C18H14ClNO4 [P-1, triclinic] by r2SCAN+rVV10 -> splitting of the top two valence bands 0.01 eV
SnPb2As2S6 [P-3, trigonal] by r2SCAN+rVV10 -> splitting of the top two valence bands 1.14 eV
C10H16Ga2 [P21/c, monoclinic] by r2SCAN+rVV10 -> splitting of the top two valence bands 0.00 eV
C17H17ClIN3O [Cc, monoclinic] by r2SCAN+rVV10 -> splitting of the top two valence bands 0.00 eV
NiCs2As2 [Cmcm, orthorhombic] by r2SCAN+rVV10 -> splitting of the top two valence bands 0.37 eV
CuYPbS3 [Pnma, orthorhombic] by r²SCAN -> splitting of the top two valence bands 0.00 eV
TaLiNa2S4 [P-42m, tetragonal] by r2SCAN+rVV10 -> splitting of the top two valence bands 0.00 eV
C11H14BrNO3 [P21] by r2SCAN+rVV10 -> splitting of the top two valence bands 0.00 eV
strontium hexafluorogermanate [Fm-3m, cubic] by r²SCAN -> splitting of the top two valence bands 0.00 eV
ReYNa2N4 [I212121, orthorhombic] by r²SCAN -> splitting of the top two valence bands 0.14 eV
PdSrO3 [Cmcm, orthorhombic] by r²SCAN -> splitting of the top two valence bands 0.40 eV
Sr4PbCl10 [I4/m] by r2SCAN+rVV10 -> splitting of the top two valence bands 0.07 eV
C20H20N4O6S2 [P-1] by r2SCAN+rVV10 -> splitting of the top two valence bands 0.02 eV
RhLiCs2Cl6 [P-3m1, trigonal] by r2SCAN+rVV10 -> splitting of the top two valence bands 0.00 eV
InSbSe3 [Pnma, orthorhombic] by r2SCAN+rVV10 -> splitting of the top two valence bands 0.00 eV
Ba3AlB3O9 [R-3, rhombohedral] by r²SCAN -> splitting of the top two valence bands 0.00 eV
La2Se2S [Ibam, orthorhombic] by r2SCAN+rVV10 -> splitting of the top two valence bands 0.42 eV
C7H11Cl4N2Sb [C2/c, monoclinic] by r2SCAN+rVV10 -> splitting of the top two valence bands 0.01 eV
C10H9N3OS [P-1, triclinic] by r2SCAN+rVV10 -> splitting of the top two valence bands 0.06 eV
CuBi3O6 [P2/m, monoclinic] by r²SCAN -> splitting of the top two valence bands 0.01 eV
LiBaAs [P-6m2] by r2SCAN+rVV10 -> splitting of the top two valence bands 0.41 eV
bromine monofluoride [P212121, orthorhombic] by r2SCAN+rVV10 -> splitting of the top two valence bands 0.00 eV
C13H8BrClFNO [P-1] by r2SCAN+rVV10 -> splitting of the top two valence bands 0.00 eV
BiCaLi [Pnma, orthorhombic] by r2SCAN+rVV10 -> splitting of the top two valence bands 0.15 eV
C10H6O4 [P21/c, monoclinic] by r2SCAN+rVV10 -> splitting of the top two valence bands 0.00 eV
iron trigallide [P42/mnm, tetragonal] by r²SCAN -> splitting of the top two valence bands 0.00 eV
LiKSe [P4/nmm, tetragonal] by r²SCAN -> splitting of the top two valence bands 0.00 eV
lutetium titanate [P21, monoclinic] by r²SCAN -> splitting of the top two valence bands 0.00 eV
C8H11Cl2CuN2 [P-1, triclinic] by r2SCAN+rVV10 -> splitting of the top two valence bands 0.19 eV
Be4H7Cl [Pmn21, orthorhombic] by r²SCAN -> splitting of the top two valence bands 0.00 eV
InBi2Na3S6 [C2/m, monoclinic] by r²SCAN -> splitting of the top two valence bands 0.24 eV
C10H12F8 [P21/c, monoclinic] by r2SCAN+rVV10 -> splitting of the top two valence bands 0.00 eV